Calculated properties

* Na4Ga3Ge3O12I (P-43n), at 300 K: r²SCAN upper cut-off frequency enclosing 50% of the integrated spectral thermal conductivity κ(ω) for 100 nm grains 53 cm-1, upper cut-off frequency enclosing 90% of the integrated spectral thermal conductivity κ(ω) for 100 nm grains 145 cm-1
* cobalt(II) orthovanadate (Cmc2$_1$, no. 36), 600 K: r²SCAN+U upper cut-off frequency enclosing 50% of the integrated spectral thermal conductivity κ(ω) for 100 nm grains 75 cm-1, upper cut-off frequency enclosing 90% of the integrated spectral thermal conductivity κ(ω) for 100 nm grains 187 cm-1
* CaY$_2$S$_4$ (Pnma, no. 62), 300 K: r²SCAN upper cut-off frequency enclosing 50% of the integrated spectral thermal conductivity κ(ω) for 100 nm grains 71 cm-1, upper cut-off frequency enclosing 90% of the integrated spectral thermal conductivity κ(ω) for 100 nm grains 167 cm-1
* caesium nickel bromide (P6$_3$/mmc, no. 194), 300 K: r²SCAN+U+rVV10 upper cut-off frequency enclosing 50% of the integrated spectral thermal conductivity κ(ω) for 100 nm grains 52 cm-1, upper cut-off frequency enclosing 90% of the integrated spectral thermal conductivity κ(ω) for 100 nm grains 156 cm-1
* K2MnNb6Cl18 (R-3), at 300 K: r²SCAN+U upper cut-off frequency enclosing 50% of the integrated spectral thermal conductivity κ(ω) for 100 nm grains 31 cm-1, upper cut-off frequency enclosing 90% of the integrated spectral thermal conductivity κ(ω) for 100 nm grains 154 cm-1
* LaHICl (P63mc), at 600 K: r²SCAN+rVV10 upper cut-off frequency enclosing 50% of the integrated spectral thermal conductivity κ(ω) for 100 nm grains 54 cm-1, upper cut-off frequency enclosing 90% of the integrated spectral thermal conductivity κ(ω) for 100 nm grains 124 cm-1
* mercury beryllium telluride (HgBeTe2) (I-42d, tetragonal), at 300 K: r²SCAN+rVV10 upper cut-off frequency enclosing 50% of the integrated spectral thermal conductivity κ(ω) for 100 nm grains 35 cm-1, upper cut-off frequency enclosing 90% of the integrated spectral thermal conductivity κ(ω) for 100 nm grains 122 cm-1
* InSiO3 (P-31m), at 600 K: r²SCAN upper cut-off frequency enclosing 50% of the integrated spectral thermal conductivity κ(ω) for 100 nm grains 74 cm-1, upper cut-off frequency enclosing 90% of the integrated spectral thermal conductivity κ(ω) for 100 nm grains 390 cm-1